Computed values

Zn4MoZr (F-43m) | HSEsol (remark: without LO-TO splitting) | highest zone-center phonon frequency 330 cm⁻¹
Mo3Ti (P4/mmm) | PET-OMAD-S (machine-learned potential) | elastic constant C44 49.90 GPa | Poisson's ratio (Hill average) 0.361 | longitudinal speed of sound in a polycrystal 5.646 km/s | transverse speed of sound in a polycrystal 2.632 km/s | elastic Debye temperature 355.6 K
AlPtTa (F-43m) | PBEsol (remark: doubtful) | static dielectric constant 29.3
TiHf2S2Se4 (P3m1), -1.5% biaxial strain in the (0001) plane | rev-vdW-DF2 | density of states within about 0.2 eV of the Fermi level 0.146 states/eV per atom
AuAg4In (P2/m) | r2SCAN | volume 18.0 Å³ per atom
C6Br4O6Ru2 (C2/m), at 0.5 GPa | HSE06+D3(BJ) | volume 18.7 Å³ per atom
HfNb3V2N6 (P3m1) | r2SCAN | lattice constant a 2.936 Å | lattice constant c 16.28 Å | density 8.790 g/cm³ | mean distance to the nearest neighbour 2.150 Å
TiTaWC3 (P-6) | rev-vdW-DF2 | lowest optical phonon at the zone centre (negative if imaginary) 93.50 cm⁻¹
YLiS2 (R-3m) | r2SCAN | lowest optical phonon at the zone centre (negative if imaginary) 141.2 cm⁻¹ | mean electronic relative permittivity 5.309 | long-wavelength refractive index (mean over directions) 2.304 | birefringence (extraordinary less ordinary index) -0.197
Sc2AsSe (P4/mmm) | MACE-MPA-0 (machine-learned potential) | bulk modulus 82 GPa
AlGaInBAs4 (I-4) | r2SCAN (remark: without LO-TO splitting) | highest zone-center phonon frequency 549 cm⁻¹
BiBa2Cs2Sb (P-4m2) | PBEsol | mean electron effective mass 0.22 electron masses